Simulation summary

free-standing (001) slab of polar orthorhombic (Pca21) HfO2 with 6 cation layers, c as the polar axis, biaxial strain of -1.5%, no adsorbates, positive and negative faces defined by the unrelaxed slab's polarization | r2SCAN+rVV10 (remark: not checked against measurements; the film left that phase as it relaxed, and what it became depends on the search) | mean bond length of O bound to 2 cations (at the polarization's positive face): 2.01 Å | mean Bader charge of O bound to 2 cations (at the polarization's positive face): -1.27 e | mean bond length of O bound to 3 cations (at the polarization's positive face): 2.05 Å | mean Bader charge of O bound to 3 cations (at the polarization's positive face): -1.28 e | mean bond length of O bound to 4 cations (at the polarization's positive face): 2.22 Å | mean Bader charge of O bound to 4 cations (at the polarization's positive face): -1.35 e